Calculated properties

Compound  Symmetry  Theory  Result
CaBiFeO5  #14  r²SCAN+U  absolute local spin moment on Fe including SOC 3.83 μB
Cs4NpBr7  #12  r²SCAN+U  absolute local spin moment on Np including SOC 3.63 μB; net μ_spin (SOC) 3.88 μB per formula unit
Na4PaHf3S8  #166  r2SCAN  absolute local spin moment on Pa including SOC 0.70 μB
TlTcHBr6  P1  r²SCAN+rVV10  absolute local spin moment on Tc including SOC 2.10 μB
TlCoZrSe3  #11  r²SCAN+rVV10  absolute local spin moment on Co including SOC 1.82 μB
Li2ScNpCl8  #10  r²SCAN+rVV10  absolute local spin moment on Np including SOC 3.50 μB; net μ_spin (SOC) 3.87 μB per formula unit
La4Sb2N  #139  r²SCAN+rVV10  absolute local spin moment on La including SOC 0.12 μB; net μ_spin (SOC) 1.70 μB per formula unit
K2PuBr6  #12  r²SCAN+U  absolute local spin moment on Pu including SOC 3.83 μB
Rb4InNp3S8  #166  r²SCAN+rVV10  absolute local spin moment on Np including SOC 3.46 μB; net μ_spin (SOC) 11.58 μB per formula unit
BiMn2O2(AsO4)  #62  r²SCAN+U  absolute local spin moment on Mn including SOC 4.16 μB
Ba2NpF8  #12  r²SCAN+U  absolute local spin moment on Np including SOC 2.47 μB; net μ_spin (SOC) 2.88 μB per formula unit
HfCo4Ru  #216  r2SCAN  absolute local spin moment on Hf including SOC 0.28 μB; absolute local spin moment on Co including SOC 1.88 μB; absolute local spin moment on Ru including SOC 1.33 μB; net μ_spin (SOC) 7.85 μB per formula unit